Computed values

* reaction of SiH₂Cl₂ with Si₂H₆ to form SiH₃SiH₂Cl and SiH₃Cl in the gas phase: transition-state theory with Eckart tunneling on ωB97M-V//ωB97X-D3(BJ) (remark: not checked against measurements) log10 rate constant (cm3 molecule-1 s-1, 100 °C, high-P limit) -46.9, log10 rate constant (cm3 molecule-1 s-1, 200 °C, high-P limit) -40.0, log10 rate constant (cm3 molecule-1 s-1, 300 °C, high-P limit) -35.5, log10 rate constant (cm3 molecule-1 s-1, 400 °C, high-P limit) -32.3
* gas-phase formation of SiH₂ClN(CH₃)₂ and AlHCl₂ from SiH₃N(CH₃)₂ and AlCl₃ via ligand exchange: transition-state theory with Eckart tunneling on ωB97M-V//ωB97X-D3(BJ) (remark: not checked against measurements; the pair may be trapped as a complex) log10 rate constant (cm3 molecule-1 s-1, 100 °C, high-P limit) -18.6, log10 rate constant (cm3 molecule-1 s-1, 200 °C, high-P limit) -17.9, log10 rate constant (cm3 molecule-1 s-1, 300 °C, high-P limit) -17.4, log10 rate constant (cm3 molecule-1 s-1, 400 °C, high-P limit) -17.1
* gas-phase formation of CrH(O)₂Cl and SiH₃SiH₂Cl from CrO₂Cl₂ and Si₂H₆ via ligand exchange: transition-state theory with Eckart tunneling on ωB97M-V//ωB97X-D3(BJ) (remark: not checked against measurements) log10 rate constant (cm3 molecule-1 s-1, 100 °C, high-P limit) -28.1, log10 rate constant (cm3 molecule-1 s-1, 200 °C, high-P limit) -25.2, log10 rate constant (cm3 molecule-1 s-1, 300 °C, high-P limit) -23.2, log10 rate constant (cm3 molecule-1 s-1, 400 °C, high-P limit) -21.9
* gas-phase reaction WCl5 + SiF(OSiH3)3 → WCl4F + SiCl(OSiH3)3, second reactant: a molecular model of a fluoride; surface modeled: silica: transition-state theory with Eckart tunneling on ωB97M-V//ωB97X-D3(BJ) (remark: not checked against measurements; strong spin-orbit coupling is left out) log10 rate constant (cm3 molecule-1 s-1, 100 °C, high-P limit) -25.8, log10 rate constant (cm3 molecule-1 s-1, 200 °C, high-P limit) -23.7, log10 rate constant (cm3 molecule-1 s-1, 300 °C, high-P limit) -22.4, log10 rate constant (cm3 molecule-1 s-1, 400 °C, high-P limit) -21.4